Task: estimate the ωB97M-V/C-PCM//B3LYP-D4 with no outer waters result for [In(NH3)5(H2O)]³⁺(aq) + NH3(aq) ⇌ [In(NH3)6]³⁺(aq) + H2O (remark: the same calculation in ωB97M-V/SMD missed its lab check).
Answer: log stability constant (log₁₀ K) at 25 °C 5.1

Q: What does RPBE ΔSCF on r2SCAN+rVV10 geometries give for a C atom (bonded to 3 H and C; one of 3 alike) of intact adsorbed GaEt3 on Ru(0001) with one hcp-bound O atom per four top-layer Ru atoms (2×2 periodicity) (θ = 0.99 nm⁻²) (remark: not checked against measurements; at best metastable, as a reacted form is lower)?
A: The binding-energy shift of the C 1s photoemission line, vacuum-referenced by adding the adsorbate-free surface's work function, relative to C attached to 3 H and one C in gas-phase GaEt3 is -1.30 eV.

Q: What does harmonic transition-state theory on rev-vdW-DF2 give for SiN(C(CH3)(NCH3))(CH3)_ad → Me-amd_ad + Si_ad at the iridium (111) surface (Me-amd: N,N'-dimethylacetamidinate) (remark: this method missed its lab check on barriers)?
A: The log10 k_fwd (s⁻¹) at 200 °C is 11.6, the log10 k_fwd (s⁻¹) at 300 °C is 11.8, the log10 k_fwd (s⁻¹) at 400 °C is 11.9 and the log₁₀(k_−1/s⁻¹), reverse step, per site with θ = 1 for each reacting adsorbate, T = 300 °C is 8.5.

Task: estimate the r2SCAN with half a core hole result for an O atom (neighbours Zn at 1.93 Å (which has 4 O), Zn at 1.94 Å (4 O), Zn at 1.97 Å (4 O)) in amorphous InZnO_x (In/Zn = 1/1) (defect-free, melt-quenched sample 1, broadened by 1 eV, energy scale aligned to the experimental peak of ZnO) (remark: not checked against measurements; a learned potential made the glass).
Answer: maximum cross-section σ_max of the 1st of 3 O K-edge absorption peaks 1.14 Mb, O K-edge XANES peak height (absolute cross section, 2nd of 3 peaks) 0.75 Mb and oxygen K-edge X-ray absorption cross section at peak 3 of 3 0.62 Mb

Task: estimate the B2GP-PLYP-D3(BJ)//ωB97X-D3(BJ) result for the F⁻ + C2H5⁺ ion-pair channel of gas-phase C2H5F under electron impact (parent molecule: fluoroethane) (remark: not checked against measurements).
Answer: minimum energy thermochemically required for the reaction at 0 K 9.46 eV

Task: estimate the rev-vdW-DF2 result for Co(CH3CH(CH3)NCHCNCH(CH3)CH3) adsorbed on Si-terminated CoSi2(111).
Answer: net charge of the adsorbed species by Bader analysis -1.24 e, work-function difference between the surface with and without the adsorbate, one adsorbate per 1.49 nm² -1.21 eV and maximum harmonic vibrational wavenumber of the adsorbate 3041 cm^-1

Q: What does ωB97M-V//r2SCAN+rVV10 give for N2O on Ge(100)-(2×1) with each dimer atom capped by a single Cl (0.78 intact molecules per nm²) (remark: not checked against measurements)?
A: The adsorption energy, negative when adsorption is favourable is -0.39 eV.

Q: What does PW6B95-D3(BJ)//ωB97X-D3(BJ) give for the product adduct of the vapor-phase abstraction step RhF6 + CH3 → RhF5 + CH3F (2S+1 = 3) (remark: not checked against measurements)?
A: The enthalpy relative to the separated reactants at 298 K is -383.6 kJ mol⁻¹.

Q: What does r2SCAN+rVV10 give for ZrO2 in the tetragonal P42/nmc phase with 12.5% gallium and 12.5% niobium substitution on the cation sublattice (zero stress, one Zr24Ga4Nb4O64 special quasirandom structure (SQS)) (remark: the tetragonal cell is distorted, and is tetragonal only on average)?
A: The crystal density is 6.012 g cm⁻³.

Q: What does detailed balance with unit sticking on RPBE//rev-vdW-DF2 give for SiH3OCH(CH2N(CH3)2)(CH3)/δ-Ni2Si(100) (Ni-terminated, cell axes b < a < c) (remark: the same calculation in rev-vdW-DF2 missed its lab check on binding energies; some starts fell apart, so it may be short-lived)?
A: The log10(k_d/s⁻¹) for desorption at 200 °C is 4.1, the log10(k_d/s⁻¹) for desorption at 300 °C is 6.8 and the log10(k_d/s⁻¹) for desorption at 400 °C is 8.6.

Q: What does TASK give for HfNi2Si2 (space group No. 139) (remark: not checked against measurements)?
A: The combined area of the spin-up and spin-down Fermi surfaces is 31.2 Å⁻², the mean Fermi velocity v_F is 6.38 ×10⁵ m/s and the g(E_F), electronic density of states per atom at the Fermi level is 0.434 states/(eV atom).

Task: estimate the r2SCAN result for an In atom (with a share of the trapped electrons; neighbours O at 2.07, 2.21, 2.31 and 2.37 Å; nearest metal In at 2.75 Å; 5.71 Å from the defect) at interstitial H (charge -1; as a hydroxyl; nearest metals In at 2.6 Å, In at 2.7 Å, In at 3.0 Å, Zn at 3.0 Å and In at 3.2 Å) in amorphous multicomponent oxide with In, Ga and Zn cations in a mole ratio of 4:2:3 (remark: not checked against measurements; a learned potential made the glass; metals trap two of the electrons, and in HSE06 such forms are almost never as stable as charge +1; without the cell's charged background, about 0.2 eV higher per unit of positive charge; with the core hole its sign may differ).
Answer: initial-state In 1s core-level shift (CLS) from the mean In binding energy in the defect-free film 0.35 eV and initial-state In 1s core-level shift (CLS) from the same atom's binding energy in the pristine structure 0.09 eV

Q: What does RPBE on rescaled PBEsol geometries give for the (132) surface of Al3Sc (L12 structure, unreconstructed, vicinal to (111), second lowest-energy edge termination in PBEsol at midway chemical potentials, whose least coordinated atom is Al with 6 neighbours, with 0.33 fewer Sc atoms per period than the crystal and its terraces would have) (remark: not checked against measurements)?
A: The surface formation energy (chemical potentials midway between the pure elements' limits) is 1.42 J/m².

Task: estimate the HSE06 result for wurtzite GaN with 25% Dy on the cation sublattice (stress-free, Ga36Dy12N48 SQS supercell, one configuration, monodomain) (remark: the same calculation in r2SCAN+rVV10 missed its lab check).
Answer: d33 9.7 pm/V, d31 -4.3 pm/V, d15 -4.3 pm/V and substrate-clamped piezoelectric response d33,f along c 5.86 pm/V

Task: estimate the rev-vdW-DF2//r2SCAN+rVV10 result for the reaction O-H* + ZnMe2 → O-ZnMe* + CH4 (first ligand exchange) on OH-covered bixbyite In2O3(111), bridging OH site density 3.4 per nm² (1.78 nm² surface cell) (remark: not checked against measurements).
Answer: adsorption energy prior to reaction, negative for binding -0.71 eV, reaction energy after desorption of the gaseous product, relative to the separated reactants -0.63 eV, energy of the separated products relative to the separated reactants, at the best site found -1.26 eV, reaction energy excluding product desorption (separated reactants to adsorbed products) -0.82 eV and E_des of the gaseous product 0.19 eV

Q: What does r2SCAN+rVV10 give for the reaction Si-O + HCl → Si-Cl + H-O of one molecule with one Si-O bond in Si27C18O45H54 model of porous organosilicate glass (SiCOH) with two methyls for every three silicon atoms (cleavage of one 1.63 Å bond chosen for a low-lying product, between an attacked Si bonded to 3 O and 1 C and a leaving O bridging 2 Si at an angle of 151°) (remark: this method missed its lab check on reaction energies; the glass is a bond-switching model)?
A: The reaction energy relative to the gas-phase molecule and the pristine glass (negative = exothermic) is -0.22 eV.

Q: What does harmonic transition-state theory on optB88-vdW//rev-vdW-DF2 give for the dissociation of adsorbed CH3CNHCH3 into adsorbed CH3CNHCH2 and H on the Ni/Si-terminated NiSi(111) surface (remark: the same calculation in rev-vdW-DF2 missed its lab check on barriers)?
A: The log10 k_fwd (s⁻¹) at 200 °C is -3.7, the log10 k_fwd (s⁻¹) at 300 °C is -0.8, the log10 k_fwd (s⁻¹) at 400 °C is 1.3 and the log₁₀(k_−1/s⁻¹), reverse step, per site with θ = 1 for each reacting adsorbate, T = 300 °C is -2.2.

Task: estimate the transition-state theory on r2SCAN+rVV10 result for the reaction Si-O + HF → Si-F + H-O of one molecule with one Si-O bond in Hf2Si2O5N2 glass (at one 1.6 Å bond picked for a low transition state, with the attacked Si bonded to 3 O and 1 N, and the leaving O to 1 Si and 1 Hf at an angle of 137° to the bond) (remark: not checked against measurements; a learned potential made the glass; other bonds change too; may be several orders of magnitude too high; the search is unsure in glasses with a metal; the highest of 2 saddles; includes the molecule's move from another atom, where it may react more easily; the attacked bond doesn't fully break; no tunnelling or back reaction).
Answer: log10 of the rate constant in s⁻¹ from the pre-reaction complex at 25 °C 10.9

Q: What does RPBE give for Cu/Ti(2 ML)/Ta(110) (single adatom, pseudomorphic film) (remark: not checked against measurements; the added element's arrangement is assumed)?
A: The activation energy for adatom hopping along the easiest direction is 0.192 eV.

Q: What does r2SCAN+rVV10 on r2SCAN geometries give for copper interstitial in amorphous SiO2 (defect charge -1, E_F at mid-gap, mean over cells (lowest-energy site in each)) (remark: not checked against measurements; a learned potential made the glass)?
A: The solution energy relative to bulk Cu is 4.29 eV and the E_sol (ref. free Cu atom) is 0.15 eV.

Task: estimate the ωB97M-V//ωB97X-D3(BJ) result for the gas-phase dissociation BMe(NMe3)⁺ → B(NMe3) + CH3⁺ (remark: not checked against measurements).
Answer: reaction energy for dissociation at 0 K 8.09 eV

Task: estimate the r2SCAN+rVV10 result for a free-standing (100) film of 16 cation layers cut from tetragonal (P42/nmc) HfO2 (indexed on a 3.6 × 3.6 × 5.2 Å cell, bare) (remark: not checked against measurements).
Answer: layer-averaged cation Bader charge (cation layer 1 from the surface, mean of top and bottom) 2.60 e, layer-averaged cation Bader charge (cation layer 2 from the surface, mean of top and bottom) 2.63 e, layer-averaged cation Bader charge (cation layer 3 from the surface, mean of top and bottom) 2.64 e, layer-averaged cation Bader charge (cation layer 4 from the surface, mean of top and bottom) 2.67 e, layer-averaged cation Bader charge (cation layer 5 from the surface, mean of top and bottom) 2.66 e and layer-averaged cation Bader charge (cation layer 6 from the surface, mean of top and bottom) 2.68 e

Q: What does HSE06 give for an interstitial vanadium atom in diamond cubic silicon (q = +1, S = 2, ~D_2d) (remark: the ground state is unsure)?
A: The total silicon spin population is 1.21 electrons and the total vanadium spin population is 2.79 electrons.

Q: What does ωB97M-V/C-PCM//B3LYP-D4 give for the cleavage of the Si–C bond in Si(OH)3-CH2CH2SiH3 (model cluster for SiC or SiCO) by aqueous OH⁻ (1 M etchant, 3 more waters treated explicitly, associative channel) (remark: this method missed its lab check; the change with temperature is unreliable)?
A: The log10(k_Eyring/s⁻¹) per bond at 80 °C with 1 mol/L etchant is -7.5.

Task: estimate the ωB97M-V//ωB97X-D3(BJ) result for gaseous Ti(NMe2)3 (name: tris(dimethylamido)titanium) (remark: not checked against measurements).
Answer: vertical ionisation energy (VIE) 6.00 eV and IP_ad 5.76 eV

Q: What does r2SCAN give for an O atom (bonded to 1 In, 2 Ga and 1 Zn; 3.55 Å from the defect) at interstitial H (charge -1; as H on metal; nearest metals Zn at 1.7 Å, Ga at 1.8 Å, Zn at 2.7 Å, Ga at 2.9 Å and Zn at 3.0 Å) in amorphous InGaZnO4 (remark: such values missed their lab check; a learned potential made the glass; usually not the lowest form at this charge)?
A: The NQCC C_Q for ¹⁷O is 1.02 MHz and the electric field gradient asymmetry parameter is 0.53.

Task: estimate the transition-state theory with Eckart tunneling on ωB97M-V//ωB97X-D3(BJ) result for the gas-phase reaction RuO4 + SiH3OH → RuO3(OSiH3)(OH) (second reactant: a molecular model of a lone silanol, in its smallest model; surface modeled: silica) (remark: not checked against measurements).
Answer: log10 of the per-collision reaction probability at 100 °C in the high-pressure limit -21.3, log10 of the per-collision reaction probability at 200 °C in the high-pressure limit -17.8, log10 of the per-collision reaction probability at 300 °C in the high-pressure limit -15.5 and log10 of the per-collision reaction probability at 400 °C in the high-pressure limit -13.9

Task: estimate the transition-state theory on RPBE//r2SCAN+rVV10 result for the etch step (*O)3Si(CH3) + HF(g) + H2O(g) → (*O)3SiF + CH4(g) + H2O(g) (HF replacing CH3, with H2O as the proton's relay) on amorphous SiO2 with 4.1 Si-CH3 per nm² (1.45 nm² cell, Si site starting with 1.62, 1.64 and 1.67 Å bonds to O and one 1.85 Å bond to C) (remark: r2SCAN+rVV10 missed its lab check on barriers; a lower path may exist; may include the release of crowding strain; one patch of a glass that a learned potential made; one site of one small amorphous model).
Answer: common logarithm of the elementary-step rate constant in s⁻¹ at 25 °C, referenced to the adsorbed state -29.0, common logarithm of the elementary-step rate constant in s⁻¹ at 250 °C, referenced to the adsorbed state -11.9 and common logarithm of the elementary-step rate constant in s⁻¹ at 600 °C, referenced to the adsorbed state -2.9

Task: estimate the r2SCAN with HSE06 band edges + a polaron self-interaction correction result for Ba on Zr's site in monoclinic ZrO2 (space group P21/c) (remark: the host's gap may be too narrow; the carriers probably lie mostly on the host's atoms).
Answer: (2-/-) charge transition level above the VBM 1.60 eV and (2-/-) charge transition level below the CBM 3.60 eV

Q: What does harmonic transition-state theory on r2SCAN+rVV10//rev-vdW-DF2 give for the reaction Ta(CH3)Cl* → TaCl* + CH3* on Al-terminated Al3Ta(110) (remark: the same calculation in rev-vdW-DF2 missed its lab check on barriers; the saddle has no imaginary mode on a rigid slab)?
A: The log10 k_fwd (s⁻¹) at 200 °C is 3.9, the log10 k_fwd (s⁻¹) at 300 °C is 5.4, the log10 k_fwd (s⁻¹) at 400 °C is 6.5 and the log₁₀(k_−1/s⁻¹), reverse step, per site with θ = 1 for each reacting adsorbate, T = 300 °C is 8.3.

Q: What does PBE0-D3(BJ)//ωB97X-D3(BJ) give for the gas-phase dissociative ionization e⁻ + SnF4(NH3) → SnF3(NH3) + F⁺ + 2 e⁻ (remark: not checked against measurements)?
A: The minimum energy thermochemically required for the reaction at 0 K is 22.04 eV.

Task: estimate the HISS result for an O vacancy near the interface of amorphous SiO2 on monolayer MoS2 (2.5 Å into the amorphous SiO2 from interface 1, total charge +1, reaction: Si-H-Si → Si-Si + H on a nearby anion) (remark: one path at one site in one model; the products have a lower arrangement; not checked against measurements).
Answer: reverse activation energy 2.37 eV and total-energy change from initial to final state 0.67 eV